Computed values

We ran DFT-LDA on ScSeS (P-1) and found that its hole effective mass (harmonic mean over directions) is 0.357 m_0.